DFT results

* a-InGaZnO₄ cooled at a rate of 3 × 10¹² K/s, Ga atom (bonded to 4 O; 3.52 Å from the defect) at interstitial H (charge -1; as a hydroxyl; nearest metals Zn at 2.3 Å, Zn at 2.5 Å, In at 2.6 Å, In at 2.6 Å and Ga at 3.0 Å): r2SCAN (remark: not checked against measurements; a learned potential made the glass; it may ionize in a larger cell; metals trap two of the electrons, and in HSE06 such forms are almost never as stable as charge +1; without the cell's charged background, about 0.2 eV higher per unit of positive charge; with the core hole its sign may differ) Ga 1s binding energy shift in the initial-state approximation, relative to the Ga mean in the pristine film -0.05 eV, change in the atom's initial-state Ga 1s binding energy on introducing the defect -0.05 eV
* CH₃-functionalized α-cristobalite SiO₂(101) with 4.9 Si–CH₃ sites/nm², F atom (in FXe; bonded to Xe) of reacted XeF2 (split into CH3FXe (with CH3 from the slab, with no bond to the surface) and F (on Si)), coverage 0.61 per nm²: r2SCAN ΔSCF on r2SCAN+rVV10 geometries (remark: its lab check passed, but had no case like this; other products may be lower) F 1s binding energy (referenced to the vacuum level of the adsorbate-free surface, calibrated to one measured line) 687.11 eV